Simulation summary

Crystal & System & Functional & Remark & Transition-state destabilization relative to the clean surface, both energies referenced to the gas (positive = less stable) [eV] \\
\hline
reaction Rh(CO)* → Rh* + CO* on Rh(111) precovered with 9.9 AlCl per nm² & slab cell with a surface area of 1.01 nm² & r2SCAN+rVV10//rev-vdW-DF2 & the same calculation in rev-vdW-DF2 missed its lab check on clean surfaces' barriers; the slab's lower magnetic state isn't used & 1.21 \\
reaction Co(EtCp)2* → Co(cyclo[C(CHCH3)CHCHCHCH])(EtCp)* + H* on Al/Co-terminated CoAl(110) precovered with 1.9 CH3CH(CH2)CH3 per nm² & slab cell with a surface area of 1.6 nm² & r2SCAN+rVV10//rev-vdW-DF2 & the same calculation in rev-vdW-DF2 missed its lab check on clean surfaces' barriers; the program warned about an electronic state; the slab's lower magnetic state isn't used & 0.41 \\
the reaction Mo((CH3)3CN)2(N(CH3)2)2* + O* → Mo((CH3)3CN)2(CH3NCH2)(N(CH3)2)* + OH* on Mo(110) precovered with 4.6 O per nm² & 1.75 nm² cell & optB88-vdW//rev-vdW-DF2 & the same calculation in rev-vdW-DF2 missed its lab check on clean surfaces' barriers; the clean surface's cell may differ in width & 0.86 \\
reaction O2* → 2 O* on Ir(111) precovered with 1.2 (MeCp) per nm² & slab cell with a surface area of 1.61 nm² & RPBE//rev-vdW-DF2 & the clean surface's cell may differ in width & -0.09 \\
reaction Cu(acac)2* → Cu(CH3C(O)CHC(CH2)O)(acac)* + H* on Al-terminated θ-CuAl2(001) precovered with 15.9 Al per nm² & 1.83 nm² cell, acac: acetylacetonate & RPBE//rev-vdW-DF2 & the clean surface was searched harder than the layer & 0.28 \\
reaction SiH3N(CH3)2* → SiH2N(CH3)2* + H* on Co/Si-terminated CoSi(100) precovered with 1.3 iPr-amd per nm² & 1.56 nm² cell, iPr-amd: N,N'-diisopropylacetamidinate & RPBE//rev-vdW-DF2 & the clean surface's cell may differ in width & 1.47 \\
N$_{2}$H$_{4}$* → NH$_{2}$NH* + H* on Cp-precovered Ru(0001) (1.9 Cp/nm²) & slab cell with a surface area of 1.59 nm² & optB88-vdW//rev-vdW-DF2 & the same calculation in rev-vdW-DF2 missed its lab check on clean surfaces' barriers; the clean surface's cell may differ in width & 0.39 \\
reaction Ni(iPr-dad)2* → Ni(CH3CH(CH3)NCHCHNC(CH3)CH3)(iPr-dad)* + H* on Al/Ni-terminated NiAl(110) precovered with 12.2 Al per nm² & 1.64 nm² cell, iPr-dad: 1,4-diisopropyl-1,4-diazabutadiene & RPBE//rev-vdW-DF2 & it binds differently on the clean surface & -0.15 \\
reaction MoF* → Mo* + F* on Si-terminated tetragonal MoSi2(112) precovered with 12.1 F per nm² & slab cell with a surface area of 1.24 nm² & RPBE//rev-vdW-DF2 & the barrier may be too high, as the path starts above the reactants' lowest state; the surface itself rearranges; the layer rearranges into a higher form than its reference, and a lower one may exist; may include a further rebuilding of the surface & 3.58 \\
dissociation of adsorbed Si$_{2}$Cl$_{6}$ into adsorbed SiCl$_{2}$SiCl$_{3}$ and Cl on the Co-covered, Si-terminated CoSi$_{2}$(111) surface (2.7 Co nm⁻²) & slab cell with a surface area of 1.12 nm² & r2SCAN+rVV10//rev-vdW-DF2 & the same calculation in rev-vdW-DF2 missed its lab check on clean surfaces' barriers; may include the slab's own magnetism; DFT didn't follow the whole path; the saddle is mainly another motion than the bond's breaking; it binds differently on the clean surface & -1.11 \\
reaction Al(CH3)3F* → Al(CH3)3* + F* on Al-terminated RuAl(100) precovered with 16.7 F per nm² & slab cell with a surface area of 1.07 nm² & optB88-vdW//rev-vdW-DF2 & the same calculation in rev-vdW-DF2 missed its lab check on clean surfaces' barriers; the barrier may be far too high, as the path may not begin at the reactant's lowest pose; the saddle has no imaginary mode on a rigid slab; the surface itself rearranges; the layer rearranges into a higher form than its reference, and a lower one may exist; the search may have missed a lower arrangement of the layer; it binds differently on the clean surface & 2.57 \\
Si$_{2}$H$_{6}$* → SiH$_{3}$SiH$_{2}$* + H* on Si-terminated C54-TiSi$_{2}$(111) with 10.3 Cl/nm² preadsorbed & slab cell with a surface area of 1.36 nm² & rev-vdW-DF2 & this method missed its lab check on clean surfaces' barriers; the layer has a lower arrangement that the search missed; the barrier may be too high, as the path starts above the reactants' lowest state; the surface itself rearranges; counts from the reactant's rearranged layer; the top may be too high, as its layer is in a higher form than the reactant's; may include a further rebuilding of the surface; it binds differently on the clean surface & 1.73 \\
reaction Al(CH3)* → Al* + CH3* on Al/Sc-terminated Al3Sc(111) precovered with 9.5 C per nm² & slab cell with a surface area of 1.16 nm² & r2SCAN+rVV10//rev-vdW-DF2 & the same calculation in rev-vdW-DF2 missed its lab check on clean surfaces' barriers; the layer has a lower arrangement that the search missed; the barrier may be far too high, as the path may not begin at the reactant's lowest pose; the surface itself rearranges; may include a further rebuilding of the surface; the top lies below the separated reactants or products & -1.31 \\